First-principles data

Formula  Space group  Theory  Result
Hf₂PbBa₃O₉  P3̄m1  DFT (r2SCAN)  ab-plane hole mass 2.1 m₀; hole effective mass along the c axis 2.2 m₀
ThLi₂Rb₂S₄  C2/m  r2SCAN+rVV10  m*h,a 1.3 m₀; effective mass of holes in the b direction 3.3 m₀; effective hole mass along the ab-plane normal 34 m₀
Ga₂GeBr₆Cl₂  P3̄  r2SCAN+rVV10  ab-plane hole mass 3.1 m₀; hole effective mass along the c axis 2.4 m₀
Na2BiPaO6  R3  DFT (r2SCAN)  ab-plane hole mass 1.1 m₀; hole effective mass along the c axis 1.1 m₀
Sr₃SeO₆  P2₁/c  DFT (r2SCAN)  effective mass of holes in the b direction 7.8 m₀; hole effective mass at 5° from the a axis 9.1 m₀; mh at 5° to the (001) plane normal 14 m₀
C₁₅H₁₀Br₄N₂  P1̄  r2SCAN+rVV10  hole mass mh at 3 degrees from [11̄1] 1.6 m₀; hole mass mh at 24 degrees from [111̄] 5.5 m₀
MoVFeO₇  P1̄  r2SCAN+U  effective mass of holes at 5° to the ac-plane normal 5.9 m₀; hole effective mass at 12° from the a axis 21 m₀
NbSe2Br2  P-1  r2SCAN+rVV10  hole mass 3° off the c-axis 1.0 m₀; effective hole mass along a direction 25 degrees from the crystallographic b axis 4.0 m₀; mh at 8° to the (100) plane normal 6.5 m₀
two-layer pseudowollastonite (calcium metasilicate)  -  DFT (r2SCAN)  mh at 2° to the (001) plane normal 2.7 m₀; hole effective mass at 2° from the a axis 6.3 m₀; effective mass of holes in the b direction 6.5 m₀
MgZrTeO6  P-31c  DFT (r2SCAN)  ab-plane hole mass 8.9 m₀; hole effective mass along the c axis 1.7 m₀
VCrCs₂Br₆  C2/m  r2SCAN+U+rVV10  hole effective mass at 2° from the a axis 4.5 m₀; effective mass of holes in the b direction 14 m₀
OsNaAsO₆  C2  DFT (r2SCAN)  effective mass of holes in the b direction 5.0 m₀; hole effective mass along the c axis 11 m₀